{"formula": "In2AlP3", "sg": "C2/m", "xc": "LDA", "density of states within about 0.2 eV of the Fermi level [states/eV per atom]": 0.320}
{"formula": "Mn3Al2Si", "sg": "Cmmm", "xc": "PBEsol+DMFT", "largest lasting moment of a d shell in the paramagnet [μB]": 1.985, "largest instantaneous moment of a d shell [μB]": 2.587}
{"formula": "Fe₉PdPt₂", "sg": "#123", "xc": "r2SCAN", "remark": "doubtful: it includes the strain energy of another functional's geometry", "formation energy [eV per atom]": -0.1}
{"formula": "Fe₄LaBaO₇", "sg": "#82", "xc": "TASK", "magnetic moment [μB per atom]": 1.3}
{"formula": "trititanium aluminide", "sg": "#194", "case": "under biaxial strain of +1% in the (11-20) plane", "xc": "HSE06", "theoretical band gap [eV]": 0.0, "experimental value": "unstrained Ti3Al (P63/mmc): band gap 0 eV (metallic, no gap)"}
{"formula": "Ga₂PdCo₂IrMn₂", "sg": "#115", "xc": "SevenNet-l3i5 (machine-learned potential)", "bulk modulus [GPa]": 183}
{"formula": "Ru₂BaGeP", "sg": "#107", "xc": "r²SCAN-L", "formation energy [eV per atom]": -0.7}
{"formula": "In₂Ag₄Ca₃", "sg": "#12", "xc": "PBEsol", "density of states within about 0.2 eV of the Fermi level [states/eV per atom]": 0.569}